crystal; case; theory; remark; mean energy of the second-lowest Sc d level in the conduction band (above the valence band edge) [eV]; bottom of the second-lowest Sc d level in the conduction band (above the valence band edge) [eV]; top of the second-lowest Sc d level in the conduction band (above the valence band edge) [eV]; filling of the second-lowest Sc d level in the conduction band [%]; share on Sc of the second-lowest Sc d level in the conduction band [%]
crystalline InAs (F-43m) containing 6.25 Sc_In impurities per hundred In sites (1.1×10²¹ cm⁻³); periodic array of neutral dopants, at the undoped r2SCAN+rVV10 lattice, no spin-orbit coupling; HSE06 on r2SCAN geometries; not checked against measurements; 2.75; 2.59; 2.95; 0.0; 48